Calculated properties

Cd(C6H4O2)2(H2O)2²⁻ ion in water solution, distorted trigonal bipyramidal, singlet, ligand bound by 3 phenolic O; ligand, in any protonation state: catecholate by B3LYP-D4/C-PCM with no outer waters -> shortest bond length from Cd to the ligand's phenolic O 2.182 Å, longest bond length from Cd to the ligand's phenolic O 2.233 Å, bond length from Cd to water 2.420 Å